HSE06 ΔSCF on r²SCAN+rVV10 geometries run on a-SiO₂ functionalized with OH at 4.1 groups/nm², C atom (in C2H2; bonded to H and C, and to O of the surface) of reacted C2H2 (inserted into a surface Si-O bond), coverage 0.69 per nm² (remark: not checked against measurements; one small patch, and a learned potential made the glass; the surface is metastable, as it has a lower form; other products may be lower) finished: core-level C 1s binding-energy shift (relative to C bonded to H and C in gaseous C2H2) = 1.25 eV
HSE06 ΔSCF on r²SCAN geometries run on monoclinic HfO2 in P21/c, C on O's site next to Si on Hf's site, charge +2, on the O site with 3 Hf at 2.04 to 2.14 Å, atom: C with 2 O at 1.44 to 1.48 Å, 1 Si at 1.84 Å and 1 Hf at 2.41 Å, part of the defect (remark: such values missed their lab check) finished: core-level C 1s binding-energy shift (relative to interstitial C at charge +4) = -6.41 eV